Simulation summary

Tl2BaMoCl8 (P2/m) | r²SCAN+U+rVV10 | ΔE$_f$: -1.52 eV/atom
ZnPd$_5$La$_2$ (No. 107) | r²SCAN | ΔE$_f$: -0.73 eV/atom
BiInPt$_2$Hf$_2$ (No. 122) | r²SCAN | ΔE$_f$: -0.89 eV/atom
Ag$_2$Cu (No. 139) | r²SCAN | ΔE$_f$: 0.04 eV/atom
LaMnZr2N4 (Cmcm) | r²SCAN | ΔE$_f$: -1.55 eV/atom
C$_{14}$H$_{15}$NO (No. 2) | r²SCAN+rVV10 | ΔE$_f$: -0.06 eV/atom
Al$_3$AcCaO$_7$ (No. 35) | r²SCAN | ΔE$_f$: -3.44 eV/atom
Sn$_4$Mg$_3$La$_2$ (No. 64) | r²SCAN | ΔE$_f$: -0.57 eV/atom
NaCu3MnSe4 (P-43m) | r²SCAN | ΔE$_f$: -0.50 eV/atom
In$_2$Sc$_3$Te$_6$ (No. 12) | r²SCAN+rVV10 | ΔE$_f$: -1.06 eV/atom
Au$_2$EuSrSb$_2$ (No. 164) | r²SCAN+rVV10 | ΔE$_f$: -0.99 eV/atom
NpYTl$_2$Cl$_8$ (No. 10) | r²SCAN+U | ΔE$_f$: -2.04 eV/atom
PuCaI$_6$ (No. 148) | r²SCAN+rVV10 | ΔE$_f$: -1.34 eV/atom
C$_{26}$H$_{32}$N$_4$NiO$_4$P$_2$S$_4$ (No. 2) | r²SCAN+rVV10 | ΔE$_f$: -0.20 eV/atom
La$_2$ONBr (No. 12) | r²SCAN | ΔE$_f$: -2.58 eV/atom
Ir$_3$Co$_3$Cr$_2$ (No. 38) | r²SCAN | ΔE$_f$: -0.07 eV/atom
Ta3SiS6 (P63/mcm) | r²SCAN | ΔE$_f$: -1.02 eV/atom
IrFeSrO$_5$ (No. 2) | r²SCAN+U | ΔE$_f$: -1.79 eV/atom
C$_{13}$H$_{13}$FN$_2$O$_3$ (No. 2) | r²SCAN+rVV10 | ΔE$_f$: -0.25 eV/atom
Na4ScSbO6 (C2) | r²SCAN | ΔE$_f$: -2.27 eV/atom
PdHf$_3$ (No. 63) | r²SCAN | ΔE$_f$: -0.33 eV/atom
RhCuBi$_2$O$_6$ (No. 14) | r²SCAN | ΔE$_f$: -1.02 eV/atom
MnCaF$_4$ (No. 125) | r²SCAN+U | ΔE$_f$: -3.59 eV/atom
La4SnGeO (Cmcm) | r²SCAN | ΔE$_f$: -1.46 eV/atom